Calculated properties

Formula & Space group & System & Theory & Result \\
\hline
Zr6TiTe2 & P-62m & on the lattice of Zr6NiTe2 & DFT-LDA & ⟨d$_{NN}$⟩ 2.786 angstrom; mean bond length between the Ti site and its 6 nearest neighbours 2.617 angstrom \\
LaAlGe (lanthanum aluminum germanide) & I4$_1$md & uniaxial [110] strain of -0.75% & DFT (PBE) & strain energy per atom 0.505 meV atom⁻¹; tension-positive uniaxial stress -0.961 GPa \\